Simulation summary

Q: What does PBEsol on HSE06 geometries give for Fe_i–H_i in silicon-I (charge +2, spin 3/2, about Cs symmetry, nucleus: Si with 4 Si at 2.35 to 2.39 Å and 1 Fe at 2.81 Å, 2.81 Å from the atom with the most spin) (remark: the isotropic part lacks core polarization)?
A: The isotropic part of the ²⁹Si hyperfine tensor is -4.50 MHz and the axial spin-dipolar term b of the ²⁹Si A-tensor (A∥ = a_iso + 2b) is 0.63 MHz.